Computed values

CO/(2×2)-O/Pt(111) with a quarter monolayer of fcc-site O, coverage 0.94 × 10¹⁴ cm⁻², molecular state
functional: rev-vdW-DF2
remark: at best metastable, as a reacted form is lower in r2SCAN+rVV10; a bond of the surface opens
shortest bond from adsorbate C to surface O: 1.29 Å